DFT results

r²SCAN on HSE06 geometries predicts that Mg<sub>Ga</sub>–Mg<sub>Ga</sub> in gallium nitride (charge -1, spin 1/2, about Cs symmetry, nucleus: Ga with 4 N at 1.93 to 1.95 Å, 1.93 Å from the atom with the most spin, mean of 2 alike) (remark: the isotropic part lacks core polarization; in a test radical the isotropic part was over 25% off the all-electron value) has an isotropic ⁶⁹Ga hyperfine coupling a of -88.9 MHz and an axial ⁶⁹Ga hyperfine coupling b (A∥ = a + 2b) of -2.18 MHz. PBEsol on HSE06 geometries gives Li<sub>Ga</sub>–Zr<sub>Ga</sub> in beta-gallium(III) oxide (charge 0, spin 1/2, on the Ga site with 4 O at a mean 1.84 Å and the Ga site with 6 O at a mean 2.00 Å, about C1 symmetry, nucleus: Ga with 6 O at 1.92 to 2.07 Å, 2.0 Å from the atom with the most spin) (remark: the isotropic part lacks core polarization) an isotropic ⁶⁹Ga hyperfine coupling a of -56.4 MHz and an axial ⁶⁹Ga hyperfine coupling b (A∥ = a + 2b) of -0.43 MHz.